Computed values

Q: What does HSE give for Mg6SeS5 (C2/m)?
A: The calculated least direct gap is 3.62 eV.